First-principles data

evGW@r2SCAN gives Rb2TlInBr4 (P2/m) a calculated minimum direct energy gap of 5.078 eV.